Simulation summary

At the ωB97M-V//r2SCAN+rVV10 level, the reaction O-H* + V(NMe2)4 → O-V(NMe2)3* + HNMe2 (first ligand exchange) on hydroxylated monoclinic HfO2(-111), with 2.3 terminal OH and 2.3 bridging OH per nm² (1.31 nm² cell) (remark: r2SCAN+rVV10 missed its lab check on barriers; a lower path may exist) shows an activation barrier (from the adsorbed state) of 0.38 eV, a transition-state energy (relative to the separated reactants) of -1.11 eV and a reverse barrier (from the adsorbed products) of 1.11 eV.